[rev-vdW-DF2] Hf(HN(CH3)2)(N(CH3)2)Cp(NH) adsorbed on Hf/N-terminated HfN(100) (remark: some starts fell apart, so it may be short-lived): nearest surface N distance from adsorbate Hf = 2.42 angstrom, nearest-neighbour distance from adsorbate Hf to surface Hf = 3.21 angstrom, nearest surface Hf distance from adsorbate N = 2.08 angstrom, nearest surface Hf distance from adsorbate C = 2.54 angstrom, r_max(Hf–N), adsorbate-internal bonds = 2.56 angstrom, r_max(C–N), adsorbate-internal bonds = 1.48 angstrom